DFT results

r2SCAN with HSE06 band edges gives Mg on Y's site in spinel Y2MgS4 (Fd-3m) (in the growth that favours it most) an E_form (E_F at midgap) of 0.72 eV. DFT (r2SCAN) gives orthorhombic KCN (101) (No. 59) (top layer CN, then K) a change in distance of the outermost C atoms from the slab midplane on relaxation of -0.18 angstrom and a change in distance of the outermost N atoms from the slab midplane on relaxation of -0.17 angstrom.